Computed values

Fe(OH) + O⁺ + 2e⁻ channel in the electron ionization of gas-phase FeO(OH) / ωB97M-V//ωB97X-D3(BJ) (remark: not checked against measurements; a ground state's spin is unsure) / thermochemical threshold energy at 0 K: 18.14 eV
gas-phase electron-impact dissociative ionization e + MgCl(NH2) → MgCl⁺ + NH2 + 2e / B2GP-PLYP-D3(BJ)//ωB97X-D3(BJ) (remark: not checked against measurements) / thermochemical threshold energy at 0 K: 11.24 eV
the gas-phase dissociative electron attachment e⁻ + tBuCl → CH3CCl(CH2)CH3 + H⁻, parent molecule: tert-butyl chloride / ωB97M-V//ωB97X-D3(BJ) (remark: not checked against measurements) / thermochemical threshold energy at 0 K: 3.54 eV
the gas-phase dissociative ionization e⁻ + AuMe(PH3) → Au(PH3)⁺ + CH3 + 2 e⁻ / B2GP-PLYP-D3(BJ)//ωB97X-D3(BJ) (remark: not checked against measurements) / thermochemical threshold energy at 0 K: 9.74 eV
gas-phase dissociative electron attachment e⁻ + CF2=CFCH=CH2 → CH2CHCFCF⁻ + F, parent molecule: 1,1,2-trifluoro-1,3-butadiene / CCSD(T)//ωB97X-D3(BJ) (remark: not checked against measurements) / thermochemical threshold energy at 0 K: 3.15 eV
gas-phase electron-impact dissociative ionization e + LuI3 → LuI2⁺ + I + 2e / r2SCAN-D4//ωB97X-D3(BJ) (remark: not checked against measurements) / thermochemical threshold energy at 0 K: 10.58 eV
the gas-phase dissociative electron attachment e⁻ + GeH2(NMe2) → GeH(NMe2) + H⁻ / r2SCAN-D4//ωB97X-D3(BJ) (remark: not checked against measurements) / thermochemical threshold energy at 0 K: 1.14 eV
gas-phase ion-pair formation e⁻ + MgCpH → MgH⁺ + Cp⁻ + e⁻ / ωB97M-V//ωB97X-D3(BJ) (remark: not checked against measurements) / thermochemical threshold energy at 0 K: 8.78 eV
the gas-phase ion-pair formation e⁻ + Sb(SiH3)2 → Sb(SiH3)⁻ + SiH3⁺ + e⁻ / ωB97M-V//ωB97X-D3(BJ) (remark: not checked against measurements) / thermochemical threshold energy at 0 K: 8.71 eV
gas-phase dissociative electron attachment e⁻ + ZnMe(tBu) → ZnMe⁻ + tBu / r2SCAN-D4//ωB97X-D3(BJ) (remark: not checked against measurements) / thermochemical threshold energy at 0 K: 1.56 eV
gas-phase dissociative ionization e⁻ + CrMe → Cr⁺ + CH3 + 2 e⁻ / PBE0-D3(BJ)//ωB97X-D3(BJ) (remark: not checked against measurements) / thermochemical threshold energy at 0 K: 8.93 eV
the gas-phase dissociative electron attachment e⁻ + YCl3(NH3) → YCl2(NH3) + Cl⁻ / B2GP-PLYP-D3(BJ)//ωB97X-D3(BJ) (remark: not checked against measurements) / thermochemical threshold energy at 0 K: 2.20 eV
gas-phase electron-impact dissociative ionization e + RuF3 → RuF2⁺ + F + 2e / CCSD(T)//ωB97X-D3(BJ) (remark: not checked against measurements) / thermochemical threshold energy at 0 K: 13.60 eV
polar dissociation of an isolated GeF(NH2)2 molecule to GeF(NH2)⁺ and NH2⁻ by electron impact / B2GP-PLYP-D3(BJ)//ωB97X-D3(BJ) (remark: not checked against measurements) / thermochemical threshold energy at 0 K: 10.35 eV
dissociative electron attachment to gas-phase ZrClBr2 yielding Br⁻ and ZrClBr / CCSD(T)//ωB97X-D3(BJ) (remark: not checked against measurements) / thermochemical threshold energy at 0 K: 1.33 eV
the gas-phase dissociative electron attachment e⁻ + CrO2Cl2 → CrOCl2 + O⁻ / B2GP-PLYP-D3(BJ)//ωB97X-D3(BJ) (remark: not checked against measurements; the double hybrid and the other functionals disagree; spin-contaminated) / thermochemical threshold energy at 0 K: 4.60 eV